1. MnCoNi3 [Cm, monoclinic]: MACE-MPA-0 (machine-learned potential) shear modulus (Hill average) 86.59 GPa, Young's modulus (Hill average) 221.6 GPa, highest zone-centre vibration of the computed cell 229.9 cm⁻¹, energy of mixing from MnNi4 and MnCo4 in the I4/m structure 16.68 meV/atom, Poisson's ratio (Hill average) 0.280, longitudinal speed of sound in a polycrystal 5.778 km/s
2. La4O2TeS3 [Cm, monoclinic]: r2SCAN meta-GGA mean electron effective mass 0.52 electron masses
3. Na2LaO6I [R-3, rhombohedral], -2% biaxial strain in the (11-20) plane: TASK calculated smallest direct gap 4.191 eV
4. SbBiTeSe2 [Cm]: r2SCAN+rVV10 mean electron effective mass 0.16 electron masses
5. ZnHg4SSeTe3 [Cm]: optPBE-vdW formation energy -0.2 eV per atom
6. LaPt4Al3 [R-3m, rhombohedral], +0.75% biaxial strain in the (11-20) plane: r2SCAN+SOC density of states within about 0.2 eV of the Fermi level 0.257 states/eV per atom
7. Mn3Ge [I4/mmm, tetragonal], +0.5% biaxial strain in the (100) plane: r2SCAN meta-GGA (remark: not the ground state) net magnetic moment 2.4 μB per atom [measured: unstrained Mn3Ge (D0_22, I4/mmm): saturation moment per atom = 0.23 μB (298 K, composition Mn3.4Ge)]
8. Sc6InYN8 [R3m, rhombohedral]: PET-OMat-S+D3(BJ) (machine-learned potential) volume 12 Å³ per atom